First-principles data

Within PBEsol+D3, Ge4SnSiN8 [P1] is found to have an electron band mass of 0.20 m₀.

Within PBEsol, GeSn2N4 [P21/m] is found to have an electron band mass of 0.13 m₀.

A nanosheet of 24H-cadmium(II) iodide [P3m1, #156] (1 monolayer) was studied in r2SCAN+D3(BJ), where its electron band mass equals 0.47 m₀.

A nanosheet of SnPt3S8 [P-3m1, #164] (1 monolayer) was studied in PBE+D3(BJ) (remark: doubtful), where its electron band mass equals 0.46 m₀.

Within PBE+U, KRb3Hg2O4 [Amm2, #38] is found to have an electron band mass of 0.74 m₀.

Within PBE, CaCu2O2 [I4_1/amd, #141] is found to have an electron band mass of 0.27 m₀.

Sn3GeHf2N8 [Pm, #6] was studied in PBE, where its electron band mass equals 0.22 m₀.

CdPO3 [R3] was studied in PBE+D3, where its electron band mass equals 1.41 m₀.

Within PW91, Ga3AlP3Sb [Pmm2, #25] (remark: doubtful) is found to have an electron band mass of 0.17 m₀.

Within PBEsol+D3(BJ), a nanosheet of In2TeSe [R3m, #160] (1 monolayer) is found to have an electron band mass of 0.17 m₀.

LaLuAl2O6 [R3, #146] was studied in PBE+D3(BJ) (remark: doubtful), where its electron band mass equals 5.98 m₀.

Within BLYP, Mg14SiGeN12 [I222, #23] is found to have an electron band mass of 0.22 m₀.

Cd2Bi2S4IBr [Cm, #8] was studied in r2SCAN, where its electron band mass equals 0.35 m₀.

Within PBE, BaCaCu4O4 [I-4m2, #119] is found to have an electron band mass of 0.66 m₀.

K5NaSb2O8 [P2, #3] was studied in PBEsol, where its electron band mass equals 0.42 m₀.

GeSb2S2Te2 [R3m] was studied in rev-vdW-DF2 (remark: doubtful: the gap is so narrow that the bands may be inverted), where its electron band mass equals 0.10 m₀.